Simulation summary

r2SCAN run on B6Co12Gd [R-3m] finished: average volume per atom = 10 Å^3/atom
r2SCAN run on LaTiIr2Zn [I-4m2] finished: average volume per atom = 19 Å^3/atom
r2SCAN run on Au8Ge [I4/mmm] finished: average volume per atom = 18 Å^3/atom
r2SCAN run on HfRuRhGa [F-43m] finished: average volume per atom = 15 Å^3/atom
r2SCAN run on CaCo2NSi2 [I4/mmm] finished: average volume per atom = 14 Å^3/atom
r2SCAN run on Al2CrS4 [P-1] finished: average volume per atom = 18 Å^3/atom
r2SCAN+U+rVV10 run on KTiCl4 [C2/c] finished: average volume per atom = 32 Å^3/atom
r2SCAN+rVV10 run on Br6InLiSr2 [R3] finished: average volume per atom = 34 Å^3/atom
r2SCAN+U run on Na5Co2O5 [C2/c] finished: average volume per atom = 14 Å^3/atom
r2SCAN run on CoIrSn4 [P4/mmm] finished: average volume per atom = 20 Å^3/atom
r2SCAN+U run on K2MnBr2F2 [I4/mmm] finished: average volume per atom = 22 Å^3/atom
r2SCAN+U run on Na4NiO6Ru [C2] finished: average volume per atom = 11 Å^3/atom
r2SCAN run on CaIrPdSi2 [I-4m2] finished: average volume per atom = 17 Å^3/atom
r2SCAN run on In4MgSn3 [Immm] finished: average volume per atom = 26 Å^3/atom
r2SCAN+U+rVV10 run on NaCaTiCl6 [C2/c] finished: average volume per atom = 25 Å^3/atom
r2SCAN+rVV10 run on AuS [C2/m] finished: average volume per atom = 21 Å^3/atom